* Ru(0001) with one hcp-bound O atom per four top-layer Ru atoms (2×2 periodicity), Cl atom (bonded to 3 Ru of the surface; one of 2 alike) of reacted GeCl4 (split into Cl2Ge (on O and Ru) and 2 × Cl (on Ru)), coverage 0.99 × 10¹⁴ cm⁻²: r²SCAN on r²SCAN+rVV10 geometries (remark: other products may be lower) ground-state Bader charge of Cl -0.41 e, Bader charge on core-ionised Cl, counting the hole's positive charge 0.01 e, screening electrons gained by the adsorbate with the core hole (Bader count, which overstates charge transfer) 0.64
* alpha-Al2O3 (R-3c), C on O's site next to Cl on O's site, charge +1, atom: Cl with 1 C at 1.99 Å, 3 Al at 2.16 to 2.27 Å and 1 O at 2.58 Å, part of the defect: r²SCAN ground-state Bader charge of Cl -0.73 e